Computed values

We ran RPA@r2SCAN on CuAgGaBO4 (I-4) (remark: doubtful: the cell and its end members may not have kept one structure) and found that its energy of mixing from Ag2GaBO4 and Cu2GaBO4 in the I-4 structure is 12.12 meV/atom.